Simulation summary

| compound | symmetry | case | functional | result |
|---|---|---|---|---|
| intermetallic MoRu | P-6m2, hexagonal | (11-20) facet, 6.9 Å film | GGA-PBE | mean nearest-neighbour (NN) spacing 2.605 Å; distance between the top and bottom atomic planes of the slab 5.337 Å; minimum interatomic distance 2.572 Å |
| HfO2 (hafnium oxide) | Pbca, orthorhombic | (001) facet, 15.2 Å film | r2SCAN meta-GGA | mean nearest-neighbour (NN) spacing 2.052 Å; distance between the top and bottom atomic planes of the slab 14.33 Å; minimum interatomic distance 1.951 Å |
| intermetallic Fe3Ga | - | film with its surfaces parallel to the (111) planes, about 8 Å thick, with Ni for the outermost Fe | GGA-PBE | mean nearest-neighbour (NN) spacing 2.498 Å; vertical distance between the top and bottom atoms 6.622 Å; distance from a substituted site to the nearest host atom in the film 2.480 Å |
| Zn6As3BrCl2 | P31m, trigonal | (10-10) facet, 12.3 Å film | GGA-PBEsol | mean nearest-neighbour (NN) spacing 2.359 Å; distance between the top and bottom atomic planes of the slab 11.18 Å; minimum interatomic distance 2.305 Å |
| galena (lead sulfide) | - | (001) facet, 8.9 Å film | GGA-PBEsol | mean nearest-neighbour (NN) spacing 2.850 Å; distance between the top and bottom atomic planes of the slab 5.726 Å; minimum interatomic distance 2.838 Å |
| gallium aluminum antimonide Ga3Al2Sb5 | - | film with its surfaces parallel to the (11-20) planes, about 9 Å thick ({110} on the underlying cubic axes), with P for the outermost Sb | GGA-PBE | mean nearest-neighbour (NN) spacing 2.480 Å; vertical distance between the top and bottom atoms 6.364 Å; distance from a substituted site to the nearest host atom in the film 2.362 Å |
| InAlNSb | R3m, rhombohedral | (11-20) facet, 5.8 Å film | DFT-LDA | mean nearest-neighbour (NN) spacing 2.086 Å; distance between the top and bottom atomic planes of the slab 4.882 Å; minimum interatomic distance 1.784 Å |
| Ta3Se4S2 | - | atomically thin sheet | GGA-PBEsol | mean nearest-neighbour (NN) spacing 2.510 Å; vertical distance between the top and bottom atoms 3.350 Å; a-axis length 5.891 Å; unit cell dimension b 10.20 Å; S–neighbour distance averaged over the 3 closest atoms 2.452 Å; Se–neighbour distance averaged over the 3 closest atoms 2.589 Å |
| Ni2B | I4/mcm | (101) surface, 8.0 Å film | GGA-PBEsol | mean nearest-neighbour (NN) spacing 2.036 Å; distance between the top and bottom atomic planes of the slab 6.743 Å; minimum interatomic distance 1.992 Å |
| ordered chalcopyrite zinc tin phosphide | - | (110) facet, 4.0 Å film | GGA-PBEsol | mean nearest-neighbour (NN) spacing 2.355 Å; distance between the top and bottom atomic planes of the slab 2.567 Å; minimum interatomic distance 2.301 Å |
| Na6SiTe | P-6m2 | (11-20) surface, 10.6 Å film | GGA-PBE | mean nearest-neighbour (NN) spacing 3.018 Å; distance between the top and bottom atomic planes of the slab 10.48 Å; minimum interatomic distance 2.909 Å |
| pseudobrookite magnesium dititanate | - | (001) facet, 14.8 Å film | DFT-LDA | mean nearest-neighbour (NN) spacing 1.846 Å; distance between the top and bottom atomic planes of the slab 13.80 Å; minimum interatomic distance 1.674 Å |